According to r2SCAN+D3(BJ), the (11-20) surface of KMg2Cd2As3 [R-3m] (11.0 Å film) has an ionization energy of 4.53 eV.
At the DFT (r2SCAN) level, a CSi$_{2}$Sn(100) slab [Fmm2] (film thickness 12.8 Å) shows an ionization energy of 4.93 eV.
At the PBEsol+D3(BJ) level, an As$_{2}$SiSr(110) slab [I-42d] (film thickness 7.5 Å) shows an ionization energy of 4.10 eV.
At the DFT (r2SCAN) level, the (100) surface of Ra2ZrO4 [I4/mmm] (10.5 Å film) shows an ionization energy of 3.57 eV.
According to MGGAC, the (110) surface of Ba2Ta2O7 [C2/m] (12.4 Å film) has an ionization energy of 6.50 eV.
According to r2SCAN+D3(BJ), a 2D form of SiSbTe3 [R-3] (layer count 1) has an ionization energy of 5.11 eV.
According to hybrid DFT (HSE06), a sheet of GeP has an ionization energy of 6.25 eV.
According to HSE06+D3, a sheet of Hf2ZrS4Se2 [Cm] (2 layers) (remark: doubtful) has an ionization energy of 6.47 eV.
According to DFT (PBEsol), the (11-20) surface of GaAl3As2Sb2 [P3m1] (8.3 Å film) has an ionization energy of 5.13 eV.
At the DFT (r2SCAN) level, a Ca$_{3}$InN$_{3}$(0001) slab [P6$_{3}$/m] (film thickness 7.5 Å) shows an ionization energy of 4.08 eV.
According to DFT (LDA), the (111) facet of Cs2CeCl6 (cesium hexachlorocerate(IV)) [#225] (film 18.3 angstroms in thickness) has an ionization energy of 7.21 eV.
According to HSEsol, a sheet of CuAsF5 [C2/c] (2 layers) (remark: not the ground state) has an ionization energy of 9.51 eV.
At the DFT (PBEsol) level, a Hg$_{3}$Se$_{4}$Sn(010) slab [Pmn2$_{1}$] (film thickness 15.0 Å) shows an ionization energy of 4.64 eV.
According to hybrid DFT (HSE06), a wurtzite BrLi(10-10) slab (film thickness 3.6 Å) has an ionization energy of 8.00 eV.
According to DFT (PBEsol), the (010) surface of InGaPSb [Cm] (10.6 Å film) has an ionization energy of 4.87 eV.
According to DFT (PBEsol), the (010) surface of GaAl2As2Sb [Imm2] (12.4 Å film) has an ionization energy of 4.75 eV.
According to DFT (r2SCAN), a 2D form of ordered SnTe$_{0.25}$S$_{1.75}$ (remark: doubtful) has an ionization energy of 6.57 eV.
At the TASK level, an anti-B-sesquioxide-type Mg$_{3}$N$_{2}$(100) slab (film thickness 15.3 Å) shows an ionization energy of 3.83 eV.
According to DFT (PBEsol), an ordered InP$_{0.5}$As$_{0.25}$Sb$_{0.25}$(11-20) slab [P3m1] (film thickness 6.4 Å) has an ionization energy of 5.14 eV.
According to hybrid DFT (HSE06), a Cd$_{2}$P$_{2}$Ra(100) slab [I4/mmm] (film thickness 8.5 Å) has an ionization energy of 3.78 eV.
At the DFT (LDA) level, the (100) surface of YTaIr2Sb2 [Pmn21] (11.2 Å film) shows an ionization energy of 3.98 eV.
At the DFT (r2SCAN) level, the (010) surface of K3Na2I5 [Immm] (13.7 Å film) shows an ionization energy of 5.98 eV.
According to SCAN+rVV10, a BiCaClO$_{2}$(110) slab [P2$_{1}$/m] (film thickness 10.2 Å) has an ionization energy of 6.49 eV.
According to hybrid DFT (HSE06), the (11-20) surface of RbMgCrBr6 [P312] (10.0 Å film) has an ionization energy of 7.37 eV.
At the DFT (PBEsol) level, an OSrTeZn(100) slab [Cmc2$_{1}$] (film thickness 8.5 Å) shows an ionization energy of 4.90 eV.
At the r2SCAN+rVV10 level, an OS$_{2}$Y$_{2}$(001) slab [P2$_{1}$/c] (film thickness 10.1 Å) shows an ionization energy of 6.30 eV.
At the DFT (r2SCAN) level, a Cl$_{2}$I$_{4}$Rb$_{2}$Zr(001) slab [C2/m] (film thickness 6.4 Å) shows an ionization energy of 6.16 eV.
According to DFT (PBEsol), the (110) surface of FrGaSSe [P-1] (10.6 Å film) has an ionization energy of 5.02 eV.
At the DFT (r2SCAN) level, Te substituting for Br in a sheet of NbS2Br2 (1 in 12) (remark: doubtful) shows an ionization energy of 5.77 eV.
According to DFT (PBEsol), a F$_{5}$K$_{2}$NaOTi(100) slab [I4mm] (film thickness 8.8 Å) has an ionization energy of 6.89 eV.
According to DFT (PBEsol), a sheet of InCl3 has an ionization energy of 8.13 eV.
According to DFT (r2SCAN), the (100) surface of Cs2AuBr7 [I4/mmm] (8.0 Å film) has an ionization energy of 6.66 eV.